Computed values

Calculations on H2 adsorbed on Ru(0001) precovered with 2.0 tmm per nm² (1.02 nm² cell, tmm: trimethylenemethane) with optB88-vdW//rev-vdW-DF2 (remark: the same calculation in rev-vdW-DF2 missed its lab check on clean surfaces) yield an adsorption energy (negative if bound) of -0.35 eV. Calculations on the etch step (*Si)2(*SiH)SiF + F2(g) → (*Si)(*SiH)SiF2 + *SiF (F2 breaking the Si-Si back bond) on silicon (100)-(2×1) with a single hydrogen on each dimer atom (periodic surface cell, 1.18 nm² in area) with HSE06-D3(BJ)//r²SCAN+rVV10 (remark: not checked against measurements) yield a reaction energy (from the separated reactants to the product) of -6.99 eV. Calculations on scission of surface-bound W(C₂H₄)F₅ into surface-bound WF₅ and C₂H₄ on W(110) with harmonic transition-state theory on optB88-vdW//rev-vdW-DF2 (remark: the same calculation in rev-vdW-DF2 missed its lab check on barriers; a bond is so stretched that an adsorbate may be little more than its pieces; the saddle is mainly another motion than the bond's breaking) yield a log10 of the forward rate constant in s⁻¹ (200 °C) of 10.8, a log10 of the forward rate constant in s⁻¹ (300 °C) of 11.1 and a log10 of the forward rate constant in s⁻¹ (400 °C) of 11.3. With HSE06-D3(BJ)//r²SCAN+rVV10 with a CCSD(T) cluster correction, we obtain for the reaction SiH4(g) + H* → SiH3* + H2(g) (exchange with a surface group; the molecule's Si atom gives one of its own H atoms to the leaving group, and takes the surface's) at a surface C atom on (0001̄)-oriented 4H-SiC with its surface capped by H atoms (simulation box cross-sectional area: 0.98 nm2) (remark: not checked against measurements; a higher saddle may lie on the way; an unconfirmed saddle) an activation barrier (from the adsorbed state) of 3.00 eV, a transition-state energy (relative to the separated reactants) of 2.79 eV, a reverse barrier (from the adsorbed products) of 3.15 eV and an overall barrier (largest rise from any state to a later one, desorption included) of 3.00 eV. With optB88-vdW//rev-vdW-DF2, we obtain for decomposition of adsorbed C₂H₂ to 2 CH* on tetragonal MoSi₂(112) terminated by Si (remark: not checked against measurements; the surface itself rearranges) a reaction energy (each species adsorbed separately) of -0.63 eV. Calculations on the reaction cyclo[CH(SiH)CHCHCHCH]* → cyclo[CH(Si)CHCHCHCH]* + H* on Si-terminated ZrSi2(021) (axes c < a < b) with rev-vdW-DF2 (remark: not checked against measurements) yield a reaction energy (each species adsorbed separately) of -0.48 eV. Calculations on GaAs (space group F-43m) doped with 8.1×10²⁰ cm⁻³ Si occupying 3.7% of the Ga sublattice (periodic charge-neutral doping, pristine r2SCAN lattice constants, SOC not included) with TASK on r²SCAN geometries (remark: not checked against measurements; the sampled k-points may miss some valleys) yield a Fermi level above the conduction band edge of 0.687 eV. Calculations on Sn on Al's site in α-Al2O3 in R-3c (charge +1, no free-carrier scattering, 1e20 defects/cm³, averaged over directions) with PBEsol (partly with r²SCAN force constants) + T-matrix and Boltzmann transport (remark: the same calculation in r2SCAN missed its lab check on dopants that give free carriers) yield a lattice thermal conductivity at 300 K (with only the defect's mass change) of 28.1 W/(m K).